Crystal, Case, Method, Remark, Number of substrate bonds left broken
pristine monoclinic HfO₂(1̄11), "one impact of a neutral 25 eV H atom, incident along the normal, on a line that passes 0.80 Å from O 1.2 Å below the top and 1.59 Å from Hf 1.2 Å below the top, slab at 0 K", r²SCAN molecular dynamics, "not checked against measurements; the slab is thin for this impact; one trajectory, not a mean", 0.00
bare W(100) surface, "one impact of a neutral 15 eV He atom, incident along the normal, on a line that passes 0.70 Å from W at the top and 1.57 Å from W 1.5 Å below the top, slab at 0 K", r²SCAN molecular dynamics, "not checked against measurements; one trajectory, not a mean", 0.00
bare Pt(111), "one impact of a neutral 14.3 eV Xe atom, incident at 45° from the normal, on a line that passes 1.40 Å from Pt at the top and 1.12 Å from Pt at the top, slab at 0 K", PBEsol molecular dynamics, "not checked against measurements; one trajectory, not a mean", 0.00
graphite(0001) surface, "one impact of a neutral 14 eV Ar atom, θ_i = 60° from the normal, impact parameters b_1 = 1.38 Å and b_2 = 1.31 Å (both top-layer C), T_s = 0 K", RPBE molecular dynamics, "not checked against measurements; the slab relaxed to another structure in this functional; one trajectory, not a mean", 0.00